Calculated properties

r2SCAN gives Hg1 I2 Yb1 [P-3m1] a calculated minimum direct energy gap of 0.86 eV.